Computed values

adsorbed CO on bare Co(0001), coverage 1.19 per nm², intact | rev-vdW-DF2 | minimum C-Co distance between adsorbate C and surface Co 1.97 Å